Computed values

tetragonal LuSbO4 [I4_1/a] by r²SCAN → E_form -2.5 eV/atom
CuMn2F6 [P2/c] by r²SCAN+U → max. atomic moment 4.24 μ_B, magnetic polarization J 0.89 T, FM stabilisation energy against the most favourable competing order -34 meV per magnetic atom
Mn2Fe3F15 [C2], element: Mn by r²SCAN+U+V → average Hubbard interaction ⟨U⟩ by the linear-response (LR) method at the r2SCAN level 6.30 eV, mean linear-response V (metal–ligand, r2SCAN) 1.58 eV
rhombohedral AlSc3O6 [R-3] by r²SCANh → V/N 11 Å^3/atom